| formula | space group | case | functional | remark | result | experiment |
|---|---|---|---|---|---|---|
| CrZnSnSe₄ | Imma, #74 | Ga on the Sn site (Ga_Sn), 1 in 4 | r2SCAN+rVV10 | - | average DOS within approximately ±0.4 eV of the Fermi level 0.266 states/eV per atom; electron spin polarization in an energy window around EF 36.69 %; total spin magnetic moment of the cell 11.58 μ_B; maximum atom-resolved spin moment 3.111 μ_B | - |
| Al₆Cu₂CoRu | P3m1, #156 | neutral Cu monovacancy (V_Cu) (next to 8 Al and 3 Co), 30-atom cell | OFR2 | - | average DOS within approximately ±0.4 eV of the Fermi level 0.387 states/eV per atom | - |
| FeRh4ZnIn2 | P4/mmm | - | HSEsol | - | average DOS within approximately ±0.4 eV of the Fermi level 0.161 states/eV per atom; electron spin polarization in an energy window around EF -22.95 %; maximum atom-resolved spin moment 3.709 μ_B | - |
| GaMnGe | P4/nmm, #129 | Pb on the Ge site (Pb_Ge), 25% Pb | PBEsol | - | average DOS within approximately ±0.4 eV of the Fermi level 0.629 states/eV per atom; electron spin polarization in an energy window around EF -20.15 %; total spin magnetic moment of the cell 7.872 μ_B; maximum atom-resolved spin moment 2.051 μ_B | - |
| SnCo₂Fe₄Si | P-4m2, #115 | Ru on the Fe site (Ru_Fe) (13-fold site), 1 in 16 | PBEsol | - | average DOS within approximately ±0.4 eV of the Fermi level 0.734 states/eV per atom; electron spin polarization in an energy window around EF -18.94 %; total spin magnetic moment of the cell 39.72 μ_B; maximum atom-resolved spin moment 2.800 μ_B | - |
| Sn₆Ru₄Y | I-42m, #121 | Bi on the Sn site (Bi_Sn) (site 1 of 2), 1 in 18 | r2SCAN+D3(BJ) | - | average DOS within approximately ±0.4 eV of the Fermi level 0.489 states/eV per atom | - |
| MoVF₆ | P4/mmm, #123 | - | r2SCAN | doubtful: two programs disagree under PBEsol | average DOS within approximately ±0.4 eV of the Fermi level 0.433 states/eV per atom; electron spin polarization in an energy window around EF 100 % | - |
| Ba2UCoS6 | Fm-3m | - | AM05 | - | average DOS within approximately ±0.4 eV of the Fermi level 0.695 states/eV per atom; electron spin polarization in an energy window around EF 43.31 %; maximum atom-resolved spin moment 0.563 μ_B | - |
| Hf6TiN7 | R-3m | Zr substituting for Hf (site 1 of 3), 16.7% Zr | MS-B86bl | - | average DOS within approximately ±0.4 eV of the Fermi level 0.318 states/eV per atom | - |
| TaNbS4 | I41md | - | r2SCAN | - | average DOS within approximately ±0.4 eV of the Fermi level 0.508 states/eV per atom | - |
| Fe₂Te | P-3m1, #164 | Ru on the Fe site (Ru_Fe) (10-fold site), 1 in 16 | rVV10 | - | average DOS within approximately ±0.4 eV of the Fermi level 0.905 states/eV per atom; electron spin polarization in an energy window around EF -18.57 %; total spin magnetic moment of the cell 27.32 μ_B; maximum atom-resolved spin moment 2.313 μ_B | - |
| AlAg₇ | Fm-3m, #225 | Tl on the Al site (Tl_Al), 1 in 4 | r2SCAN+SOC | doubtful | average DOS within approximately ±0.4 eV of the Fermi level 0.235 states/eV per atom | - |
| Ga₂Zn₂Pt₂Mg | R-3m, #166 | neutral Ga monovacancy (V_Ga), 28-atom cell | r2SCAN | - | average DOS within approximately ±0.4 eV of the Fermi level 0.298 states/eV per atom | - |
| Sn₄InPd₃La₂ | P-4m2, #115 | neutral Sn monovacancy (V_Sn) (site 3 of 3), 30-atom cell | HISS | - | average DOS within approximately ±0.4 eV of the Fermi level 0.359 states/eV per atom | - |
| Ge2Si5C5Sn2 | R3m | Al substituting for Ge (site 2 of 2), 1 in 6 | r2SCAN+rVV10 | - | average DOS within approximately ±0.4 eV of the Fermi level 0.137 states/eV per atom | - |
| ZrTaAlC | Imm2 | - | r2SCAN+D3(BJ)-ATM+SOC | - | average DOS within approximately ±0.4 eV of the Fermi level 0.317 states/eV per atom | - |
| In₃SbTe₂ | P-3m1, #164 | P on the Te site (P_Te), 1 in 8 | LDA | - | average DOS within approximately ±0.4 eV of the Fermi level 0.371 states/eV per atom | - |
| W7MoN8 | P2 | neutral W vacancy (site 4 of 4), 32-atom cell | PBEsol | - | average DOS within approximately ±0.4 eV of the Fermi level 0.441 states/eV per atom | - |
| SnCuAg₂Se₄ | I-4, #82 | Au on the Cu site (Au_Cu), 1 in 4 | r2SCAN | - | average DOS within approximately ±0.4 eV of the Fermi level 0.536 states/eV per atom | - |
| InAgAuPd | P4₂/mmc, #131 | neutral In monovacancy (V_In), 32-atom cell | PBEsol | - | average DOS within approximately ±0.4 eV of the Fermi level 0.347 states/eV per atom | - |
| PtWNb₁₄ | Cmmm, #65 | neutral Nb monovacancy (V_Nb) (site 3 of 6), 32-atom cell | N12 | - | average DOS within approximately ±0.4 eV of the Fermi level 1.093 states/eV per atom | - |
| CaPd4P2 | P42/mnm | La substituting for Ca, 12.5% La | r2SCAN+SOC | - | average DOS within approximately ±0.4 eV of the Fermi level 0.508 states/eV per atom | - |
| orthorhombic LaFeO3 | Pnma | - | HLE17 | - | average DOS within approximately ±0.4 eV of the Fermi level 0.107 states/eV per atom; electron spin polarization in an energy window around EF -21.76 %; maximum atom-resolved spin moment 4.034 μ_B | ordered moment = 4.6 μB (for Fe) |
| NiPdPtFe₉ | Pm, #6 | - | r2SCAN | - | average DOS within approximately ±0.4 eV of the Fermi level 0.841 states/eV per atom; electron spin polarization in an energy window around EF -69.35 %; maximum atom-resolved spin moment 2.930 μ_B | - |
| W₇Nb | R-3m, #166 | neutral W on the Nb site (W_Nb), 32-atom cell | HSE06 | - | average DOS within approximately ±0.4 eV of the Fermi level 0.300 states/eV per atom | - |
| Ni₁₄MnV | P4/mmm, #123 | neutral Mn on the Ni site (Mn_Ni) (site 2 of 5), 32-atom cell | r2SCAN | doubtful | average DOS within approximately ±0.4 eV of the Fermi level 0.926 states/eV per atom; electron spin polarization in an energy window around EF -51.91 %; total spin magnetic moment of the cell 24.92 μ_B; maximum atom-resolved spin moment 3.711 μ_B | - |
| PdVZr₂N | P4/mmm, #123 | - | HISS | doubtful: the cells may be in different spin or electronic states, so their differences needn't come from the stated change | average DOS within approximately ±0.4 eV of the Fermi level 0.523 states/eV per atom | - |
| Sn₂Nb₂S₇Se | P3m1, #156 | - | HSE06+D3(BJ) | - | average DOS within approximately ±0.4 eV of the Fermi level 0.264 states/eV per atom | - |
| BiIn₂LiSe₂ | I-4m2, #119 | - | r2SCAN | doubtful | average DOS within approximately ±0.4 eV of the Fermi level 0.104 states/eV per atom | - |
| Al₅Ni₂Pt₂Ru | P4mm, #99 | neutral Pt on the Ni site (Pt_Ni) (14-fold site), 40-atom cell | r2SCAN | - | average DOS within approximately ±0.4 eV of the Fermi level 0.355 states/eV per atom | - |
| Ag₂Au₂Sr | I4/mmm, #139 | In on the Ag site (In_Ag), 1 in 10 | r2SCAN+SOC | - | average DOS within approximately ±0.4 eV of the Fermi level 0.359 states/eV per atom | - |
| MnFe4Pt3Ni2 | C2/m | - | BEEF-vdW | - | average DOS within approximately ±0.4 eV of the Fermi level 0.824 states/eV per atom; electron spin polarization in an energy window around EF -44.43 %; maximum atom-resolved spin moment 3.460 μ_B | - |